Computed values

Sr2MgNbO6 (No. 12) / r2SCAN / average distance from the Mg site to its 6 nearest neighbors: 2.037 Å
SrMg5Te6 (C2/m) / r2SCAN / average distance from the Mg site to its 6 nearest neighbors: 3.013 Å